DFT results

## a-In–Ga–Zn–O with cation ratio In:Ga:Zn = 1:2:1, Ga atom (bonded to 5 O; 3.31 Å from the defect) at interstitial H (charge +1; as a hydroxyl; nearest metals Ga at 2.4 Å, In at 2.6 Å, In at 2.7 Å, In at 2.9 Å and In at 3.0 Å)
LAK on r2SCAN geometries results
remark: such values missed their lab check; a learned potential made the glass
quadrupole coupling C_Q of ⁷¹Ga: -24.3 MHz

## alpha-quartz silica, missing Si atom, spin-polarized, total moment 1 μB at charge state -1 and 0 μB at charge state -2, not the lowest-energy structure but a metastable one at charge state -1
DD-r2SCAN results
remark: one charge is never the lowest (negative U)
transition level above valence band (-1/-2): 5.89 eV
transition level below conduction band (-1/-2): 4.69 eV

## AlBr_ads → Al_ads + Br_ads on the (111) surface of molybdenum
optB88-vdW//rev-vdW-DF2 results
remark: the same calculation in rev-vdW-DF2 missed its lab check
activation barrier from the adsorbed reactant: 0.06 eV
energy of the transition state relative to the gas-phase reactant: -3.46 eV

## wurtzite gallium nitride (P6_3mc), Ga-on-N antisite, charge -1, spin 1/2, about Cs symmetry, nucleus: N with 4 Ga at 1.91 to 1.98 Å, 3.27 Å from the atom with the most spin
hybrid DFT (HSE06) results
principal ¹⁴N hyperfine value (smallest in size): 7.71 MHz
principal ¹⁴N hyperfine value (middle in size): 7.76 MHz
principal ¹⁴N hyperfine value (largest in size): 12.1 MHz
core-polarization part of the isotropic ¹⁴N hyperfine coupling: -1.27 MHz

## the gas-phase reaction Hf(MeCp)2(CH3)2 + Si(NH2)4 → Hf(MeCp)2(CH3)(NH2) + Si(CH3)(NH2)3, second reactant: a molecular model of an amino group; surface modeled: silicon nitride
PBE0-D3(BJ)//ωB97X-D3(BJ) results
remark: not checked against measurements; another of the model's groups binds in the highest saddle, which may lie too low; part of the path wasn't followed, so the barrier may be higher
activation enthalpy at 298 K (from separated reactants, singlet path): 88.5 kJ/mol

## melt-quenched amorphous InGaZnO4 (quench rate 3 K/ps), O atom (bonded to 1 In, 1 Ga and 1 Zn at 1.87 to 2.04 Å), quenched, defect-free, sample ID 2
r2SCAN with semicore states results
remark: such values missed their lab check; a learned potential made the glass
quadrupole coupling C_Q of ¹⁷O: 5.73 MHz

## beta-silicon nitride, Ta interstitial, charge -2, spin 1/2, about C1 symmetry, nucleus: Si with 4 N at 1.80 to 1.95 Å and 1 Ta at 2.46 Å, 2.46 Å from the atom with the most spin
PBEsol on HSE06 geometries results
remark: a lower, rearranged state exists; the isotropic part lacks core polarization
isotropic ²⁹Si hyperfine coupling a: 23.5 MHz
axial ²⁹Si hyperfine coupling b (A∥ = a + 2b): 0.90 MHz

## the gas-phase dissociative ionization e⁻ + GaCl2(OCH2CF3) → GaCl2⁺ + OCH2CF3 + 2 e⁻
r2SCAN-D4//ωB97X-D3(BJ) results
remark: not checked against measurements
thermochemical threshold energy at 0 K: 11.84 eV

## diamond-cubic Ge (Fd-3m), interstitial Cr, in the lowest form on its migration path
hybrid DFT (HSE06) results
remark: the same calculation in r2SCAN missed its lab check
isotropic principal value of the elastic dipole (positive if it expands the crystal) (charge +1, Fermi level at the valence band top): 6.1 eV

## a-In–Ga–Zn–O with cation ratio In:Ga:Zn = 5:1:3, In atom (bonded to 5 O; 3.90 Å from the defect) at an O vacancy (charge +2; the missing O was bonded to 2 In and 1 Zn; nearest metals Zn at 2.2 Å, In at 2.3 Å, In at 2.7 Å, Zn at 3.2 Å and In at 3.3 Å)
LAK on r2SCAN geometries results
remark: such values missed their lab check, which had only other elements; a learned potential made the glass
quadrupole coupling C_Q of ¹¹⁵In: -165 MHz

## one added water molecule (whole or as two hydroxyls) in amorphous In-Ga-Zn oxide (In:Ga:Zn = 3:1:1), at a site beside a void where it rests at charge 0 as a whole molecule, with O bonded to In at 2.33 Å, In at 2.59 Å
DFT (r2SCAN) results
remark: a learned potential made the glass; not checked against measurements, and a related check on crystals missed; one site in one model
energy as two hydroxyls less that as the whole molecule: 0.01 eV

## monoclinic hafnium oxide (P2_1/c), Hf-site Rh, spin-polarized, total moment 0 μB at charge state -3 and 1 μB at charge state -4, not the lowest-energy structure but a metastable one at charge state -3
hybrid DFT (HSE06) results
remark: a lower electronic state was found; one charge is never the lowest (negative U); such values missed their lab check
relaxation energy (charge -3, from the geometry of charge -4): 1.39 eV
Huang Rhys factor (charge -3, from the geometry of charge -4): 39
effective phonon energy (charge -3, along the -3/-4 configuration coordinate): 31 meV
relaxation energy (charge -4, from the geometry of charge -3): 1.50 eV
Huang Rhys factor (charge -4, from the geometry of charge -3): 51
effective phonon energy (charge -4, along the -3/-4 configuration coordinate): 26 meV